Computed values

SrPdAl3, thin film exposing the (100) face, about 13 Å thick, with Mg for the outermost Al by HISS → density of states within about 0.2 eV of the Fermi energy 0.364 states/eV per atom